Crystal & Symmetry & Theory & Elastic tensor component C44 [GPa] & Elastic tensor component C55 [GPa] & Elastic tensor component C66 [GPa] & Elastic tensor component C15 [GPa] & Elastic tensor component C25 [GPa] & Elastic tensor component C35 [GPa] \\
\hline
NbMnLaCaO6 & Pc & r2SCAN+U and HSE06 & 84.0 & 70.5 & 56.0 & 2.1 & -5.6 & 6.0 \\